DFT results

HISS predicts that C on Si's site near the interface of SiO2 on 4H-SiC(1-100) (5.5 Å into the 4H-SiC from interface 1, at a site bonded to 4 C) (remark: one site in one model; shallow levels aren't counted) has a stable charge across the gap of 4H-SiC of 0.00 e.